AM05 predicts that TiTaNb2 (space group P4mm) has a density of states within about 0.2 eV of the Fermi level of 1.619 states/eV per atom and a mean Fermi velocity of 3.837 10⁵ m/s.
DFT-PBEsol predicts that orthorhombic AgMo<sub>3</sub> (space group Cmmm, #65) has a Poisson's ratio (Hill average) of 0.394, a longitudinal speed of sound in a polycrystal of 5.255 km/s, a transverse speed of sound in a polycrystal of 2.194 km/s and an elastic Debye temperature of 295.5 K.
DFT-PBEsol predicts that AgHF2 (space group R-3m) (on the lattice of NaHF2) has an elastic constant C11 of 50.99 GPa, an elastic constant C12 of 115.5 GPa, an elastic constant C13 of 116.3 GPa, an elastic constant C33 of 124.3 GPa and an elastic constant C44 of -25.56 GPa.
DFT-PBEsol gives Ni2In-type SnMg<sub>2</sub> a density of states within about 0.2 eV of the Fermi level of 0.343 states/eV per atom.
DFT (LDA) predicts that hexagonal CuSrP (space group P6<sub>3</sub>/mmc, #194) (remark: without LO-TO splitting) has a highest zone-center phonon of 287 cm⁻¹.
DFT (LDA) predicts that half-Heusler CoTiAs (remark: doubtful) has a hole mass (harmonic mean over directions) of 1.315 m_e.
DFT-r2SCAN predicts that orthorhombic VTaN<sub>2</sub> (space group Imm2, #44) has a formation energy of -1.33 eV per atom.
DFT-PBEsol gives TiP (space group P63/mmc) a volume of 15.0 Å³ per atom.
DFT-PBEsol predicts that tetragonal ordered In<sub>0.5</sub>Ga<sub>0.5</sub>N (space group P-4m2, #115) has a shear modulus (Hill average) of 73.93 GPa, a Young's modulus (Hill average) of 192.0 GPa, an elastic constant C11 of 282.5 GPa, an elastic constant C12 of 60.43 GPa and an elastic constant C13 of 130.3 GPa.
DFT-PBE predicts that trigonal AlYN<sub>2</sub> (space group P3m1, #156) has a hole mass (harmonic mean over directions) of 1.931 m_e.
DFT-PBEsol predicts that trigonal CaGe<sub>2</sub> (space group P-3m1, #164) (remark: without LO-TO splitting) has a highest zone-center phonon of 228 cm⁻¹.
DFT-PBEsol predicts that trigonal Al<sub>3</sub>N<sub>2</sub>P (space group P3m1, #156) (remark: without LO-TO splitting) has a highest zone-center phonon of 698 cm⁻¹.